Formula; Space group; Case; Theory; Result
Nb1 Sn5; Pmma; -; optB88-vdW; density of states N(E) averaged over approximately EF ± 0.4 eV 0.489 states/eV per atom
TiMnCo4; F-43m; Cu substituting for Co, 1 in 16; DFT (PBEsol); "density of states N(E) averaged over approximately EF ± 0.4 eV 1.116 states/eV per atom; spin polarization near the Fermi level -39.77 %; total magnetization of the cell 30.55 μ_B; largest on-site spin moment 3.393 μ_B"
1T-NbSe2; -; Sb_Nb defect, 1 out of 9; DFT (PBEsol); density of states N(E) averaged over approximately EF ± 0.4 eV 0.495 states/eV per atom
D022 TaAl3; I4/mmm; Pd substituting for Al (site 2 of 2), 1 in 27; DFT (r2SCAN); density of states N(E) averaged over approximately EF ± 0.4 eV 0.258 states/eV per atom
Pd7InGe2; Fmmm; -; r2SCAN+SOC; density of states N(E) averaged over approximately EF ± 0.4 eV 0.294 states/eV per atom
Ag3 Cu2 La2; C2/m; In_Ag defect (11-fold site), 1 out of 12; hybrid DFT (HSE06); density of states N(E) averaged over approximately EF ± 0.4 eV 0.482 states/eV per atom
Ge5 La8 Te1; I-4; neutral v_Ge defect (site 2 of 2), supercell size: 28 atoms; DFT (r2SCAN); density of states N(E) averaged over approximately EF ± 0.4 eV 0.825 states/eV per atom
Cu1 La1 Mg1 Zn1; F-43m; neutral v_Mg defect, supercell size: 32 atoms; DFT (PBEsol); density of states N(E) averaged over approximately EF ± 0.4 eV 0.532 states/eV per atom